DFT results

LaAu2Si2 (I4/mmm) | r2SCAN meta-GGA | crystal density: 9.98 g/cm3 | E_hull (compound itself excluded from the hull): -34 meV/atom | cohesive energy per atom: 4.72 eV/atom | DOS(EF): 0.26 per eV per atom
Co2Rh2CuB2 (Cmmm) | r2SCAN meta-GGA | crystal density: 9.55 g/cm3 | E_hull (compound itself excluded from the hull): 160 meV/atom | cohesive energy per atom: 5.32 eV/atom | DOS(EF): 0.76 per eV per atom
Sc2TcIn (Fm-3m) | r2SCAN meta-GGA | crystal density: 6.54 g/cm3 | E_hull (compound itself excluded from the hull): 79 meV/atom | cohesive energy per atom: 4.55 eV/atom | DOS(EF): 0.47 per eV per atom
Th3SnN (Pm-3m) | r2SCAN meta-GGA | crystal density: 11.06 g/cm3 | E_hull (compound itself excluded from the hull): 95 meV/atom | cohesive energy per atom: 6.07 eV/atom | DOS(EF): 0.99 per eV per atom